We ran hybrid DFT (HSE06) on the (001) surface of Ti2MoGe6 in C222 (20.1 Å film) and found that its calculated Eg is 0.0 eV.
When a (101) film of Rh5Al (about 11 Å thick ({331} on the underlying cubic axes), with Co for the outermost Rh) is calculated with HSEsol, the calculated Eg is 0.0 eV.
We ran HISS on the (110) surface of La2O in P4/mmm (7.7 Å film) and found that its calculated Eg is 0.0 eV.
When the (110) surface of Sr3In2As4 in C2/m (12.1 Å film) is calculated with GW (G0W0@r2SCAN), the calculated Eg is 1.8 eV.